formula & case & theory & remark & result \\
\hline
amorphous indium gallium oxide with an atomic In:Ga ratio of 2:1 & In atom (bonded to 6 O; to 5 O without the defect; 3.92 Å from the defect) at an O vacancy (charge +2; the missing O was bonded to 2 In and 1 Ga; nearest metals Ga at 2.0 Å, In at 2.3 Å, In at 2.5 Å, Ga at 2.7 Å and In at 3.0 Å) & LAK on r2SCAN geometries & such values missed their lab check, which had only other elements; a learned potential made the glass & ¹¹⁵In quadrupolar coupling constant C_Q -175 MHz \\
amorphous indium zinc oxide with an atomic In:Zn ratio of 5:1 & In atom (bonded to 5 O; 2.63 Å from the defect) at interstitial H (charge +1; as a hydroxyl; nearest metals Zn at 2.3 Å, In at 2.4 Å, In at 2.4 Å, In at 2.6 Å and In at 3.7 Å) & LAK on r2SCAN geometries & such values missed their lab check, which had only other elements; a learned potential made the glass & ¹¹⁵In quadrupolar coupling constant C_Q 171 MHz \\
non-crystalline In$_{2}$O$_{3}$ & In atom (bonded to 6 O; 3.08 Å from the defect) at two interstitial H from a split H2 (charge 0; as one H on metal and a hydroxyl; the metals nearest to either H are In at 1.9 Å, In at 2.1 Å, In at 2.6 Å, In at 2.6 Å and In at 3.1 Å) & HSE06 on r2SCAN geometries & such values missed their lab check, which had only other elements; a learned potential made the glass; includes a lasting rearrangement of the glass & ¹¹⁵In quadrupolar coupling constant C_Q -233 MHz \\
amorphous indium zinc oxide with an atomic In:Zn ratio of 2:1 & In atom (bonded to 5 O at 2.10 to 2.23 Å), defect-free quenched configuration #8 & r2SCAN & such values missed their lab check, which had only other elements; a learned potential made the glass & ¹¹⁵In quadrupolar coupling constant C_Q 280 MHz; electric-field-gradient (EFG) asymmetry η 0.35 \\
amorphous In-Ga-Zn oxide (In:Ga:Zn = 3:2:1) & In atom (with a share of the trapped electrons; neighbours O at 2.15, 2.25, 2.37 and 2.55 Å; nearest metal In at 3.16 Å; 2.63 Å from the defect) at interstitial H (charge -1; as a hydroxyl; nearest metals In at 2.6 Å, Ga at 2.6 Å, In at 2.6 Å, In at 2.6 Å and Ga at 2.9 Å) & r2SCAN & such values missed their lab check, which had only other elements; a learned potential made the glass; it may ionize in a larger cell; metals trap two of the electrons, and in HSE06 such forms are almost never as stable as charge +1 & ¹¹⁵In quadrupolar coupling constant C_Q 328 MHz; electric-field-gradient (EFG) asymmetry η 0.20 \\
a-In–Ga–Zn–O with cation ratio In:Ga:Zn = 3:1:1 & In atom (bonded to 5 O at 2.06 to 2.32 Å), defect-free quenched configuration #8 & r2SCAN & such values missed their lab check, which had only other elements; a learned potential made the glass; the sign means little, as η is near 1 & ¹¹⁵In quadrupolar coupling constant C_Q 114 MHz; electric-field-gradient (EFG) asymmetry η 0.96 \\